- LiMgGeNbO6 in R3: DFT-PBEsol volume 10.0 Å³ per atom
- monoclinic GaZnYO4 in Cm, monoclinic: DFT-r2SCAN volume 12.3 Å³ per atom
- tetragonal ZnCu2SiO4 in I-42m, tetragonal: DFT-HSE06 computed electronic band gap 1.32 eV
- orthorhombic TiGe2N4 in Imma, orthorhombic: DFT-HSE06 computed direct gap E_g^dir 1.00 eV, computed E_g^SOC 1.00 eV
- Fe6CoPt in P4/mmm, double counting: fixed, bands: pbesol, kelvin: 600: PBEsol+DMFT at 600 K with a fixed double counting magnetic-ion contribution to the states at the poorer edge of the DMFT gap (0 if there is no gap or a wide band sets it) 0.00 %, mean long-time local moment on iron in dynamical mean-field theory 2.21 Bohr magnetons
- triclinic NbZr2SrN5 in P-1, triclinic: DFT-r2SCAN computed direct gap E_g^dir 0.42 eV
- cubic V3ZnO4 in Pm-3m, cubic: DFT-HSE06 heat of formation -2.20 eV per atom
- SrZnNiO3 in Pmc21: r2SCAN+U theoretical density 5.91 g/cc, formation energy with respect to competing phases 49 meV per atom
- monoclinic Ti2HfN4 in C2/c, monoclinic: DFT-r2SCAN heat of formation -1.68 eV per atom
- C26H26O2N10S14 in P-1: r2SCAN+D4 shear modulus 3 GPa, modulus of elasticity 9 GPa
- rhombohedral Be10MgC4N2 in R-3m, rhombohedral: DFT-r2SCAN shear modulus 215 GPa, modulus of elasticity 475 GPa
- As2O3 in Pnn2: HSE06+D3 total magnetic moment per atom 0.00 Bohr magnetons per atom
- monoclinic magnesium metasilicate (MgSiO3) in Cc, monoclinic: DFT-r2SCAN bulk modulus B_0 62 GPa; vs experiment: MgSiO3 (akimotoite): bulk modulus = 212 GPa (adiabatic)
- triclinic Nb2TiO4 in P-1, triclinic: r2SCAN+U heat of formation -2.69 eV per atom
- trigonal FeMn2V3 in P-3m1, trigonal, temperature: 300, mass of: V, mass: 100.0: Boltzmann equation in r2SCAN, with V's mass set to 100 (remark: without scattering by electrons or spins; metallic, and in good metals electrons carry most of the heat; the lattice part leaves out scattering by electrons, so may be too high) directionally averaged κ_L at 300 K from the r2SCAN phonon BTE with one element's mass altered 57.28 W m-1 K-1, largest principal value of the r2SCAN BTE lattice thermal conductivity tensor at 300 K with the mass of one element artificially altered 57.82 W m-1 K-1, lowest directional κ_L at 300 K (r2SCAN, phonon BTE, mass of one element altered) 57.01 W m-1 K-1, κ_lat anisotropy ratio (max/min) at 300 K from the r2SCAN phonon BTE with mass substitution on a single element 1.01, κ_lat (avg., isotopically pure, 300 K, r2SCAN-BTE, mass of one element modified) 58.62 W m-1 K-1, r2SCAN phonon thermal conductivity in the a direction at 300 K from Boltzmann transport theory with one element's mass artificially altered 57.01 W m-1 K-1
- monoclinic MoV2O7 in P2_1, monoclinic: r2SCAN+U+rVV10 (remark: the magnetic order is undecided) total magnetic moment per atom 0.10 Bohr magnetons per atom